1. CrO5SiZn (#2): r2SCAN+U elastic constant (C24) 15.0 GPa, elastic constant (C25) 4.1 GPa, elastic constant (C26) -19.4 GPa, elastic constant (C34) -5.7 GPa, elastic constant (C35) -25.0 GPa, elastic constant (C36) -8.4 GPa
2. BiSe3Sr (#12): r2SCAN+rVV10 elastic constant (C44) 8.0 GPa, elastic constant (C55) 10.5 GPa, elastic constant (C66) 8.8 GPa, elastic constant (C15) -5.1 GPa, elastic constant (C25) 0.4 GPa, elastic constant (C35) 4.6 GPa
3. CsO7P2Ti (#14): r2SCAN+U elastic constant (C46) -1.0 GPa
4. ZrPd4Au4 (I4/mmm): r2SCAN meta-GGA elastic constant (C11) 258 GPa, elastic constant (C12) 107 GPa, elastic constant (C13) 140 GPa, elastic constant (C33) 210 GPa, elastic constant (C44) 68.1 GPa, elastic constant (C66) 35.2 GPa
5. AlO4Ru (#14): r2SCAN meta-GGA elastic constant (C11) 365 GPa, elastic constant (C12) 193 GPa, elastic constant (C13) 135 GPa, elastic constant (C22) 301 GPa, elastic constant (C23) 183 GPa, elastic constant (C33) 442 GPa
6. Ta6MoFe (I4/mmm): r2SCAN meta-GGA elastic constant (C11) 319 GPa, elastic constant (C12) 159 GPa, elastic constant (C13) 157 GPa, elastic constant (C33) 285 GPa, elastic constant (C44) 90.4 GPa, elastic constant (C66) 81.5 GPa
7. F3Sr (#11): r2SCAN meta-GGA elastic constant (C11) 118 GPa, elastic constant (C12) 50.3 GPa, elastic constant (C13) 45.4 GPa, elastic constant (C22) 120 GPa, elastic constant (C23) 54.3 GPa, elastic constant (C33) 78.4 GPa
8. MgO4Zn3 (#31): r2SCAN meta-GGA elastic constant (C44) 41.6 GPa, elastic constant (C55) 41.7 GPa, elastic constant (C66) 42.6 GPa
9. Ge2PdSr2 (#12): r2SCAN meta-GGA elastic constant (C46) -2.8 GPa
10. Mg6NiPt5 (Cmmm): r2SCAN meta-GGA elastic constant (C11) 208 GPa, elastic constant (C12) 82.4 GPa, elastic constant (C13) 110 GPa, elastic constant (C22) 207 GPa, elastic constant (C23) 109 GPa, elastic constant (C33) 156 GPa
11. FeNi3Zn2 (#123): r2SCAN meta-GGA elastic constant (C11) 235 GPa, elastic constant (C12) 105 GPa, elastic constant (C13) 164 GPa, elastic constant (C33) 210 GPa, elastic constant (C44) 117 GPa, elastic constant (C66) 59.7 GPa
12. C2CaO4 (#12): r2SCAN meta-GGA elastic constant (C44) 1.4 GPa, elastic constant (C55) 8.9 GPa, elastic constant (C66) 28.4 GPa, elastic constant (C15) -4.1 GPa, elastic constant (C25) -2.0 GPa, elastic constant (C35) -10.7 GPa
13. FeGeLa2O6 (#2): r2SCAN+U elastic constant (C24) -6.7 GPa, elastic constant (C25) -3.4 GPa, elastic constant (C26) -5.4 GPa, elastic constant (C34) -9.2 GPa, elastic constant (C35) -15.9 GPa, elastic constant (C36) -1.4 GPa
14. Ca4N8Ta3Ti (#166): r2SCAN meta-GGA elastic constant (C11) 423 GPa, elastic constant (C12) 98.9 GPa, elastic constant (C13) 102 GPa, elastic constant (C33) 413 GPa, elastic constant (C44) 150 GPa, elastic constant (C14) -16.4 GPa
15. Ca2Ag5Al5 (Pmmm): r2SCAN meta-GGA elastic constant (C44) 42.7 GPa, elastic constant (C55) 47.2 GPa, elastic constant (C66) 47.9 GPa
16. Nb2P2V3 (#12): r2SCAN meta-GGA elastic constant (C44) 134 GPa, elastic constant (C55) 107 GPa, elastic constant (C66) 137 GPa, elastic constant (C15) 9.3 GPa, elastic constant (C25) 13.4 GPa, elastic constant (C35) -4.3 GPa
17. FePtRh6 (#123): r2SCAN meta-GGA elastic constant (C11) 471 GPa, elastic constant (C12) 126 GPa, elastic constant (C13) 197 GPa, elastic constant (C33) 381 GPa, elastic constant (C44) 167 GPa, elastic constant (C66) 89.8 GPa
18. AlCaF5 (#14): r2SCAN meta-GGA elastic constant (C46) 8.7 GPa
19. Ag2As2O7 (#15): r2SCAN meta-GGA elastic constant (C46) -16.4 GPa
20. C28H18Cl6 (#2): r2SCAN+rVV10 elastic constant (C45) 1.8 GPa, elastic constant (C46) -1.4 GPa, elastic constant (C56) 2.1 GPa
21. Ag5BiO4 (#14): r2SCAN meta-GGA elastic constant (C46) 4.3 GPa
22. CaRu4Sn6 (#121): r2SCAN meta-GGA elastic constant (C11) 192 GPa, elastic constant (C12) 80.8 GPa, elastic constant (C13) 88.2 GPa, elastic constant (C33) 190 GPa, elastic constant (C44) 66.0 GPa, elastic constant (C66) 45.1 GPa
23. Y2Ni4GeP3 (P4mm): r2SCAN meta-GGA elastic constant (C11) 267 GPa, elastic constant (C12) 71.9 GPa, elastic constant (C13) 104 GPa, elastic constant (C33) 242 GPa, elastic constant (C44) 100 GPa, elastic constant (C66) 61.3 GPa
24. BiSb2Sc4Se (#10): r2SCAN meta-GGA elastic constant (C44) 55.6 GPa, elastic constant (C55) 56.2 GPa, elastic constant (C66) 43.5 GPa, elastic constant (C15) -16.8 GPa, elastic constant (C25) 16.3 GPa, elastic constant (C35) 0.0 GPa
25. Ge6La4Mg7 (#12): r2SCAN meta-GGA elastic constant (C11) 124 GPa, elastic constant (C12) 33.7 GPa, elastic constant (C13) 23.4 GPa, elastic constant (C22) 123 GPa, elastic constant (C23) 37.0 GPa, elastic constant (C33) 116 GPa
26. C10H2Ag4O8 (#14): r2SCAN+rVV10 elastic constant (C46) 4.1 GPa
27. AuCa3Pt2 (#65): r2SCAN meta-GGA elastic constant (C44) 34.4 GPa, elastic constant (C55) 33.4 GPa, elastic constant (C66) 25.7 GPa
28. Au2InSn2 (#11): r2SCAN meta-GGA elastic constant (C44) 16.2 GPa, elastic constant (C55) 18.2 GPa, elastic constant (C66) 17.9 GPa, elastic constant (C15) 2.5 GPa, elastic constant (C25) 6.3 GPa, elastic constant (C35) -0.2 GPa
29. AgSY2 (#63): r2SCAN meta-GGA elastic constant (C44) 39.6 GPa, elastic constant (C55) 58.8 GPa, elastic constant (C66) 13.1 GPa
30. C6H5IN2O2 (#2): r2SCAN+rVV10 elastic constant (C44) 5.2 GPa, elastic constant (C55) 15.3 GPa, elastic constant (C66) 7.9 GPa, elastic constant (C14) 0.6 GPa, elastic constant (C15) -5.6 GPa, elastic constant (C16) -5.6 GPa
31. AlNaSi (#129): r2SCAN meta-GGA elastic constant (C11) 102 GPa, elastic constant (C12) 29.3 GPa, elastic constant (C13) 19.4 GPa, elastic constant (C33) 68.8 GPa, elastic constant (C44) 25.0 GPa, elastic constant (C66) 23.8 GPa
32. trigonal C5V6: r2SCAN meta-GGA elastic constant (C11) 480 GPa, elastic constant (C12) 120 GPa, elastic constant (C13) 137 GPa, elastic constant (C33) 508 GPa, elastic constant (C44) 197 GPa, elastic constant (C15) 15.1 GPa